Calculated properties

| compound | space group | method | volume [A^3/atom] |
|---|---|---|---|
| TaSbO₅ | Pm, monoclinic | PET-MAD-S 1.6 (machine-learned potential) | 14 |